crystal & case & functional & (−1/+1) transition level above the valence band [eV] & (−1/+1) transition level below the conduction band [eV] \\
\hline
kesterite-type Ag2ZnGeS4 & F substituting for S (FS) & r²SCAN with HSE06 band edges & 1.39 & 0.77 \\